Calculated properties

compound	case	functional	d_min(O-Ta) at the O solute [angstrom]	Voronoi volume of the O solute [Å^3]
O at the Ta Σ3 (111) symmetric tilt GB with [1-10] tilt axis (bcc)	most stable site, one solute atom per 0.76 nm²	r2SCAN	2.12	10.9